Pt3CuGe6 [R-3m] (+1% [0001] uniaxial strain) was studied in MACE-MPA-0 (machine-learned potential), where its E(ε) − E(0) equals 0.721 meV per atom and its uniaxial stress (+ tensile, − compressive) equals 1.276 GPa.

Within PET-OMat-S (machine-learned potential), CaSc2O4 (calcium scandate) [Pnma] (shear strain of +5.4% between the [100] and [010] directions) is found to have an E(ε) − E(0) of 7.452 meV per atom and a shear stress τ of 3.636 GPa.